Calculated properties

With transition-state theory on rev-vdW-DF2//r²SCAN+rVV10, we obtain for (cyclopentadienyl)tris(dimethylamido)hafnium adsorbed on amorphous MoO3 with 4.1 OH per nm² (a model of molybdenum's native oxide) (1.46 nm² cell, gas at 10 Pa) (remark: not checked against measurements; an electron probably moves on adsorption; one patch of a glass that a learned potential made) a log10 θeq of the intact molecule at 250 °C, neglecting reactions of -7.4. Calculations on monoclinic P21/c HfO2 doped with 3.12% Sn on the cation sites (unstressed, disorder represented by a single Hf31SnO64 quasirandom cell) with r2SCAN (remark: not checked against measurements) yield a calculated bandgap (counting any defect levels) of 4.35 eV. Calculations on the dissociation of adsorbed CH3NH2 into adsorbed CH3 and NH2 on the Si-terminated NiSi2(111) surface with harmonic transition-state theory on RPBE//rev-vdW-DF2 yield a log10 kf(200 °C) in s⁻¹ of -5.6, a log10 kf(300 °C) in s⁻¹ of -2.4, a log10 kf(400 °C) in s⁻¹ of -0.1, a log10(k_rev/s⁻¹) at 300 °C, per site at unit coverages of -13.1 and a log10 of the reactive sticking coefficient at 300 °C of -15.3. With ωB97M-V//ωB97X-D3(BJ), we obtain for gaseous TaF5(NH3) (name: amminepentafluorotantalum) (remark: not checked against measurements) an ionization energy without geometry relaxation of 13.50 eV, an adiabatic ionisation energy (cation relaxes to weakly associated fragments) of 10.73 eV, an adiabatic EA of 0.44 eV and a first VDE of the corresponding monoanion of 1.28 eV. With ωB97M-V/SMD//B3LYP-D4, we obtain for the first intermediate in the aqueous oxidation of the Si-Si bond of SiF-Si across the dimer of a nine-atom cage cut from Si(100) and capped with H (a cluster model of silicon) by HO2⁻ (3 further explicit waters, etchant at 1 mol/L, multistep oxidation; at this point: adduct) a bond order (Wiberg) of the Si–Si linkage to the departing fragment of 0.89, an IAO charge on the central Si atom of 0.79 e, a partial charge on the leaving silicon from intrinsic atomic orbital analysis of -0.01 e and a Wiberg bond index of the newly formed Si–O bond of 0.69. Calculations on an O atom (neighbours Ga at 1.87 Å (which has 4 O), In at 2.04 Å (4 O), In at 2.20 Å (4 O); 2.53 Å from the defect) at an O vacancy (charge 0; the missing O was bonded to 3 In; nearest metals In at 1.8 Å, In at 2.0 Å, In at 2.0 Å, Ga at 3.2 Å and In at 3.6 Å) in amorphous indium gallium oxide with an atomic In:Ga ratio of 1:1 with r²SCAN with half a core hole (remark: such values missed their lab check; a learned potential made the glass) yield an O K-edge absorption onset shift relative to the same atom without the defect of -0.41 eV and an O K-edge absorption centroid shift relative to the same atom without the defect of -0.15 eV. With r2SCAN, we obtain for a free-standing 0.69 nm thick (110) film of PtAl (P213) (12 atomic layers, both faces Al-terminated and cut 0.65 Å above the next Al/Pt layer, 300 K, current along [001], by projection on atomic spheres) a relative contribution of atomic layer 1 from the top (aluminum) to the ballistic conductance of 2.8 %, a relative contribution of atomic layer 2 from the top (aluminum and platinum) to the ballistic conductance of 12.5 %, a relative contribution of atomic layer 3 from the top (platinum) to the ballistic conductance of 13.7 %, a relative contribution of atomic layer 4 from the top (platinum) to the ballistic conductance of 11.2 %, a relative contribution of atomic layer 5 from the top (aluminum and platinum) to the ballistic conductance of 10.2 % and a relative contribution of atomic layer 6 from the top (aluminum) to the ballistic conductance of 1.4 %. Calculations on the reaction Ru(tmm)(CO)3* → Ru(CO)3* + tmm* on Ru(0001) precovered with 1.9 tmm per nm² (1.59 nm² cell, tmm: trimethylenemethane) with harmonic transition-state theory on RPBE//rev-vdW-DF2 (remark: DFT didn't follow the whole path; may be too fast, as any rise to the separated fragments isn't counted) yield a log10 kf(200 °C) in s⁻¹ of -3.5, a log10 kf(300 °C) in s⁻¹ of -0.7, a log10 kf(400 °C) in s⁻¹ of 1.4 and a common logarithm of the reaction probability per surface collision from the gas phase at 300 °C, layer blocking not included of -17.5. Calculations on V_O + N near the interface of a-SiO2 on a-InGaZnO4 (d_int = 3.3 Å (in a-InGaZnO4, from interface #1)) with HSE06 (remark: one site in one model; a metastable level; the glass itself may hold the carrier; this method missed its lab check) yield an E(0/-1) − EV, with EV of amorphous InGaZnO4 of 1.75 eV. With vdW-DF2, we obtain for TaCl5 adsorbed on Ir(111), with a quarter layer of O in fcc hollows (2×2) (coverage 0.98 per nm², intact) (remark: at best metastable, as a reacted form is lower in r2SCAN+rVV10; a bond of the surface opens) a shortest bond from adsorbate Ta to surface O of 1.85 angstrom. With harmonic transition-state theory on rev-vdW-DF2, we obtain for the reaction SiH2F* → SiH2* + F* on Si-terminated Mo3Si(110) (remark: this method missed its lab check on barriers) a log10 kf(200 °C) in s⁻¹ of 8.8, a log10 kf(300 °C) in s⁻¹ of 9.4, a log10 kf(400 °C) in s⁻¹ of 9.9 and a log10(k_rev/s⁻¹) at 300 °C, per site at unit coverages of 9.4. With r2SCAN, we obtain for a Ga atom (bonded to 5 O; to 4 O without the defect; 2.65 Å from the defect) at interstitial H (charge -1; as a hydroxyl; nearest metals Ga at 2.6 Å, Zn at 2.6 Å, Ga at 2.7 Å, Zn at 2.7 Å and In at 3.0 Å) in a-InGaZnO4 model prepared by cooling at 270 K/ps (remark: not checked against measurements; a learned potential made the glass; it may ionize in a larger cell; metals trap two of the electrons, and in HSE06 such forms are almost never as stable as charge +1; includes a lasting rearrangement of the glass; without the cell's charged background, about 0.2 eV higher per unit of positive charge; with the core hole its sign may differ) an initial-state Ga 1s core-level shift (CLS) from the mean Ga binding energy in the defect-free film of 0.25 eV and a Ga 1s binding energy shift without final-state effects, relative to the same atom in the absence of the defect of -0.26 eV. With DD-r²SCAN, we obtain for a Bi substitutional on Si (Bi_Si) in beta-N4Si3 (spin state with total moment 0 μB for defect charge +1 and 1 μB for defect charge 0) (remark: one charge is never the lowest (negative U)) a generalised configuration coordinate offset ΔQ between the +1 and 0 charge states of 1.29 amu^½ Å and a largest atom displacement on changing charge state, +1/0 of 0.13 angstrom. With ωB97M-V//r²SCAN+rVV10, we obtain for aniline adsorbed on hydroxylated m-ZrO2(-111), bridging OH coverage 4.5 nm⁻² (surface cell area 1.33 nm²) (remark: not checked against measurements; includes a rearrangement of the surface) a molecular adsorption energy (negative if bound) of -1.69 eV. Calculations on Ti-doped tetragonal HfO2 (P42/nmc) with 6.25% of the cation sites substituted (unstressed, disorder represented by a single Hf30Ti2O64 quasirandom cell) with HSE06 (remark: the same calculation in r2SCAN+rVV10 missed its lab check; the tetragonal cell is distorted, and is tetragonal only on average; the cell is held, and may deform if free) yield an average clamped static dielectric constant of 43.6, a smallest principal component of the clamped static dielectric tensor of 18.8, an ε2^S (static, ε1^S ≤ ε2^S ≤ ε3^S, principal values) of 53.0 and a largest principal static εr at constant strain of 59.0. Calculations on a Pca2_1 Hf0.5Zr0.5O2 (001) slab in vacuum (6 cation layers) (polar axis c, Hf and Zr in alternate planes, with 1 × (O added as a peroxide) on each face per 26 Å² cell, faces named by its polarization as cut) with r²SCAN+rVV10 (remark: not checked against measurements) yield an E_rel of the parent crystal (reference: bulk monoclinic P21/c) of 39.3 meV per cation. With B2GP-PLYP-D3(BJ)//ωB97X-D3(BJ), we obtain for the gas-phase ion-pair formation e⁻ + RhCp(CO)(PH3) → Rh(CO)(PH3)⁺ + Cp⁻ + e⁻ (remark: not checked against measurements; a ground state's spin is unsure) a thermodynamic energy threshold E_thr at 0 K of 9.17 eV. Calculations on B at the grain boundary of a Σ3 (112)[1-10] symmetric tilt bicrystal of fcc Rh (at interstitial sites, 5.65 atoms nm⁻² of solute) with r2SCAN yield a closest B-Rh approach of 2.09 angstrom, a Q_Bader of solute B of 0.22 e and a segregation-induced normal expansion of the grain boundary, relative to the undecorated boundary of 0.23 angstrom. Calculations on MeSH adsorbed on bare RuAl(110) (undissociated, 1.00 molecules/nm²) with rev-vdW-DF2 (remark: at best metastable, as a reacted form is lower in r2SCAN+rVV10) yield a shortest bond from adsorbate S to surface Ru of 2.32 angstrom. Calculations on the gas-phase addition TS for MoO2F2 + BCl3 → MoO(BCl2O)ClF2 (singlet reaction channel) with ωB97X-D3(BJ) yield a length of the breaking B–Cl bond of 1.82 angstrom, an order of the breaking boron-chlorine bond from Mayer analysis of 1.03, a bond-forming Mo···Cl distance of 2.85 angstrom, a Mo–Cl Mayer bond order (forming bond) of 0.35, a bond-forming B···O distance of 2.05 angstrom and a B–O Mayer bond order (forming bond) of 0.28. Calculations on a free-standing (110) film of 3 cation layers cut from rock salt (Fm-3m) ZnO (bare) with r²SCAN on r²SCAN+rVV10 geometries (remark: not checked against measurements; unsure, as the film's gap is nearly or fully closed in r2SCAN+rVV10; it may have no barrier to the lower form; only metastable) yield a surface formation energy (mean of both faces) of 1.94 J/m², an energy referenced to the bulk hexagonal wurtzite (P63mc) crystal of 1240.3 meV per cation and an abs. face-to-face vacuum-level offset of 0.00 eV. With rev-vdW-DF2, we obtain for *Si3H8 → *SiH3SiHSiH3 + *H on NbSi2(10-12) (Si-terminated) (remark: this method missed its lab check; it probably has a faster way to split) a forward barrier Ea,fwd, referenced to the adsorbed reactant of 0.19 eV and a transition-state energy referenced to the vapour-phase reactant of -1.33 eV. With r2SCAN, we obtain for an O atom (bonded to 3 In and 1 Ga; 2.99 Å from the defect) at an O vacancy (charge 0; the missing O was bonded to 3 In and 1 Zn; nearest metals Zn at 1.7 Å, In at 2.1 Å, In at 2.1 Å, In at 2.6 Å and In at 3.5 Å) in amorphous In-Ga-Zn oxide (In:Ga:Zn = 2:1:1) (remark: such values missed their lab check; a learned potential made the glass) a ¹⁷O quadrupole coupling C_Q (eQV_zz/h) of -2.76 MHz and a quadrupolar asymmetry of 0.87. Calculations on the reaction O-H* + Ru(tmm)(CO)3 → O-Ru(CO)3(tmm·H)* (Ru(tmm)(CO)3 = tricarbonyl(trimethylenemethane)ruthenium) at a full inhibitor layer of ethanol (bound by EtOH + OH* → C2H5O* + H2O; 5.9 per nm²), less one molecule per cell, on non-crystalline HfO2 with 6.7 surface OH groups per square nanometer (in-plane cell area 1.19 nm², pressure of the gas 10 Pa) with transition-state theory on rev-vdW-DF2//r²SCAN+rVV10 (remark: not checked against measurements; from a constrained structure, not a true saddle; one patch of a glass that a learned potential made; with estimated vibrations) yield a log10(k/s⁻¹) from the adsorbed state at 250 °C of -11.0.